Calculated properties

compound & system & theory & remark & result \\
\hline
bare Cu(111) & bis(2,4-dimethylpentadienyl)ruthenium adsorbed on a full inhibitor layer of aniline (bound by aniline → C6H6N* + ½ H2; 5.4 per nm²), less one molecule per cell,, 1.48 nm² cell & transition-state theory on optB88-vdW//r2SCAN+rVV10 & not checked against measurements; with estimated vibrations & log10[k$_{des}$,mol (s⁻¹)] at 150 °C 11.2; log10[k$_{des}$,mol (s⁻¹)] at 250 °C 12.7 \\
Si$_{0.5}$Ge$_{0.5}$(100)-(2×1):Cl (1 Cl per dimer atom) & SiH3Cl adsorbed, 1.22 nm² surface unit cell & transition-state theory on HSE06-D3(BJ)//r2SCAN+rVV10 & not checked against measurements; one random arrangement of the alloy & log10[k$_{des}$,mol (s⁻¹)] at 150 °C 12.9 \\
bare W(110) & dimethylbis(methylcyclopentadienyl)hafnium adsorbed on a full inhibitor layer of acetic acid (bound by AcOH → C2H3O2* + ½ H2; 7.4 per nm²), 1.48 nm² cell & transition-state theory on optB88-vdW//r2SCAN+rVV10 & not checked against measurements; its electronic state is in doubt; with estimated vibrations & log10[k$_{des}$,mol (s⁻¹)] at 150 °C 12.3 \\
amorphous SiO$_2$ with 4.1×10¹⁴ OH/cm² & H2O adsorbed on a full inhibitor layer of (dimethylamino)dimethyl(octyl)silane (bound by SiMe2(nOct)(NMe2) + H* → SiC10H23* + C2H7N; 2.8 per nm²), 1.45 nm² surface unit cell & transition-state theory on HSE06-D3(BJ)//r2SCAN+rVV10 & r2SCAN+rVV10 missed its lab check on layers' densities and losses; one patch of a glass that a learned potential made; the reference surface relaxed to a lower form; the slab has a lower form & log10[k$_{des}$,mol (s⁻¹)] at 150 °C 12.6 \\
Cu2O(100) with 5.6 bridging OH per nm² (a model of copper's native oxide), carrying the product of O-H* + WF6 → O-WF5* + HF & H2 adsorbed, 1.43 nm² cell & transition-state theory on rev-vdW-DF2//r2SCAN+rVV10 & not checked against measurements & log10[k$_{des}$,mol (s⁻¹)] at 350 °C 13.1; log10[k$_{des}$,mol (s⁻¹)] at 450 °C 13.0 \\
clean TiN(100) surface & bis(ethylcyclopentadienyl)ruthenium adsorbed on a full inhibitor layer of butanoic acid (bound by nPrCOOH → C4H7O2* + ½ H2; 5.6 per nm²), 1.78 nm² surface unit cell & transition-state theory on optB88-vdW//r2SCAN+rVV10 & not checked against measurements; with estimated vibrations & log10[k$_{des}$,mol (s⁻¹)] at 150 °C 10.1; log10[k$_{des}$,mol (s⁻¹)] at 250 °C 11.6; log10[k$_{des}$,mol (s⁻¹)] at 350 °C 12.7 \\
wurtzite ZnO(0001) surface hydroxylated with 5.6 OH/nm² at bridging sites & tetrakis(dimethylamido)hafnium adsorbed on a full inhibitor layer of aniline (bound by aniline + OH* → C6H6N* + H2O; 4.9 per nm²), 1.44 nm² surface unit cell & transition-state theory on r2SCAN+rVV10 & not checked against measurements; the polar slab has an unscreened field; with estimated vibrations & log10[k$_{des}$,mol (s⁻¹)] at 150 °C 12.2 \\
bare cobalt(0001) & bis(ethylcyclopentadienyl)ruthenium adsorbed on a full inhibitor layer of acetic acid (bound by AcOH → C2H3O2* + ½ H2; 6.8 per nm²), less one molecule per cell,, 1.47 nm² surface unit cell & transition-state theory on rev-vdW-DF2//r2SCAN+rVV10 & not checked against measurements; with estimated vibrations & log10[k$_{des}$,mol (s⁻¹)] at 150 °C 12.5 \\
amorphous HfO$_2$ with 6.7×10¹⁴ OH/cm² & (cyclopentadienyl)tris(dimethylamido)hafnium adsorbed on a full inhibitor layer of octylphosphonic acid (bound by OctPO3H2 + OH* → PC8H17O3* + H* + H2O; 5.0 per nm²), 1.19 nm² surface unit cell & transition-state theory on optB88-vdW//r2SCAN+rVV10 & not checked against measurements; one patch of a glass that a learned potential made; the reference layer relaxed to a lower form; with estimated vibrations & log10[k$_{des}$,mol (s⁻¹)] at 150 °C 10.1; log10[k$_{des}$,mol (s⁻¹)] at 250 °C 11.8; log10[k$_{des}$,mol (s⁻¹)] at 350 °C 13.0 \\
4H-SiC(0001), with one H on each top Si atom & (cyclopentadienyl)tris(dimethylamido)hafnium adsorbed, 0.98 nm² cell & transition-state theory on optB88-vdW//r2SCAN+rVV10 & not checked against measurements; on the hexagonally stacked one of this polytype's two terraces & log10[k$_{des}$,mol (s⁻¹)] at 150 °C 10.0; log10[k$_{des}$,mol (s⁻¹)] at 250 °C 11.6; log10[k$_{des}$,mol (s⁻¹)] at 350 °C 12.7 \\
hydroxylated monoclinic ZrO$_2$ (-111) surface with a bridging OH density of 4.5 nm⁻² & tetrakis(dimethylamido)zirconium adsorbed on a full inhibitor layer of butanethiol (bound by BuSH + OH* → C4H9S* + H2O; 3.0 per nm²), 1.33 nm² surface unit cell & transition-state theory on ωB97M-V//r2SCAN+rVV10 & not checked against measurements; with estimated vibrations & log10[k$_{des}$,mol (s⁻¹)] at 150 °C 11.5 \\
amorphous Si3N4 with 4.3 NH2 and 4.3 NH per nm², carrying the product of N-H* + Ru(acac)2(CO)2 → N-Ru(acac)(CO)2* + Hacac & H2 adsorbed, 2.33 nm² surface unit cell & transition-state theory on rev-vdW-DF2//r2SCAN+rVV10 & not checked against measurements; one patch of a glass that a learned potential made; the precursor's own reaction is doubtful; the slab has a lower form & log10[k$_{des}$,mol (s⁻¹)] at 150 °C 12.9 \\
H-capped germanium (100)-(2×1) surface, one H on each atom of the dimers & tetrakis(dimethylamido)hafnium adsorbed, 1.28 nm² surface unit cell & transition-state theory on optB88-vdW//r2SCAN+rVV10 & not checked against measurements & log10[k$_{des}$,mol (s⁻¹)] at 150 °C 10.0; log10[k$_{des}$,mol (s⁻¹)] at 250 °C 11.8; log10[k$_{des}$,mol (s⁻¹)] at 350 °C 12.9 \\
bare molybdenum(110) & tris(tert-butoxy)(hydroxy)silane adsorbed on a full inhibitor layer of butanethiol (bound by BuSH → C4H9S* + ½ H2; 5.9 per nm²), 1.54 nm² surface unit cell & transition-state theory on optB88-vdW//r2SCAN+rVV10 & not checked against measurements; with estimated vibrations & log10[k$_{des}$,mol (s⁻¹)] at 150 °C 10.4; log10[k$_{des}$,mol (s⁻¹)] at 250 °C 12.2 \\
hydroxylated hexagonal La$_2$O$_3$(0001) (10.0 OH/nm²) & bis(ethylcyclopentadienyl)ruthenium adsorbed on a full inhibitor layer of butanethiol (bound by BuSH + OH* → C4H9S* + H2O; 5.8 per nm²), 1.20 nm² surface unit cell & transition-state theory on optB88-vdW//r2SCAN+rVV10 & not checked against measurements; crowded by its periodic images; the slab has a lower form; the surface has many forms, and lower ones may exist; with estimated vibrations & log10[k$_{des}$,mol (s⁻¹)] at 150 °C 10.4; log10[k$_{des}$,mol (s⁻¹)] at 250 °C 11.9; log10[k$_{des}$,mol (s⁻¹)] at 350 °C 12.9 \\
bare platinum(111) & tetrakis(dimethylamido)hafnium adsorbed on a full inhibitor layer of pyridine (bound by pyridine → C5H4N* + ½ H2; 4.2 per nm²), 1.67 nm² surface unit cell & transition-state theory on optB88-vdW//r2SCAN+rVV10 & not checked against measurements; with estimated vibrations & log10[k$_{des}$,mol (s⁻¹)] at 150 °C 10.1; log10[k$_{des}$,mol (s⁻¹)] at 250 °C 11.8; log10[k$_{des}$,mol (s⁻¹)] at 350 °C 13.0 \\